Simulation summary

Calculations on orthorhombic vanadia (Pmmn) (+2.25% shear strain between [010] and [100]) with MACE-MPA-0 (machine-learned potential) (remark: doubtful: it relaxed to a cell whose proportions differ from the given one's by over 8%) yield a strain energy per atom of 0.874 meV atom⁻¹ and a shear stress τ of 0.865 GPa.